DFT results

| compound | space group | system | method | magnetic ions' share of the states at the poorer edge of the gap by DMFT, taken as 0 if there is no gap or a wide band sets it [%] |
|---|---|---|---|---|
| Mn2VGe | Fm-3m | j: 0.95, double counting: fixed, kelvin: 600 | r2SCAN+DMFT at 600 K with J = 0.95 eV and a fixed double counting | 0.00 |
| Fe$_{3}$Ge$_{2}$ | R$\bar{3}$m | double counting: fixed, kelvin: 600 | r2SCAN+DMFT at 600 K with a fixed double counting | 0.00 |
| YCo5 | P6/mmm | double counting: fixed, kelvin: 600 | r2SCAN+DMFT at 600 K with a fixed double counting | 0.00 |
| Ti$_{5}$Te$_{8}$ | C2/m | double counting: fixed, kelvin: 600 | r2SCAN+DMFT at 600 K with a fixed double counting | 0.00 |
| Mn$_{2}$Ti | P6$_{3}$/mmc | j: 1.0, double counting: fixed, kelvin: 600 | r2SCAN+DMFT at 600 K with J = 1 eV and a fixed double counting | 0.00 |
| L12 Pd$_{3}$Fe | Pm$\bar{3}$m | double counting: fixed, kelvin: 600 | r2SCAN+DMFT at 600 K with a fixed double counting | 0.00 |
| pyrochlore Ru$_{2}$Ca$_{2}$O$_{7}$ | - | double counting: following, kelvin: 600 | r2SCAN+DMFT at 600 K | 0.00 |
| MnCa$_{2}$F$_{6}$ | I4/mmm | double counting: following, kelvin: 600 | r2SCAN+DMFT at 600 K | 90 |